Computed values

Formula  Space group  System  Method  Computed VBM–CBM gap [eV]
Zn3SSeTe(100) surface  Imm2, orthorhombic  6.1 Å film  PBEsol  1.47